* N-vacancy defect near the interface between Si3N4 and Si(111), z = 1.2 Å into a-Si3N4 (z = 0 at interface 2), bonding neighbors: 3 Si: DFT-HSE06 (remark: one site in one model) net spin moment of the cell at charge -1 0.00 μ_B, shortest distance between Si atoms on opposite sides of the vacancy, charge state -1 2.71 angstrom